| Formula | System | Method | Remark | N 2p share of the extra electron's orbital in the relaxed anion [%] | C 2p share of the extra electron's orbital in the relaxed anion [%] | Root-mean-square radius of the extra electron's orbital in the relaxed anion [Å] |
|---|---|---|---|---|---|---|
| gaseous Co(tBu-dad)2 | name: bis(1,4-di-tert-butyl-1,4-diazabutadiene)cobalt | ωB97M-V//ωB97X-D3(BJ) | spin-contaminated | 55 | 37 | 2.0 |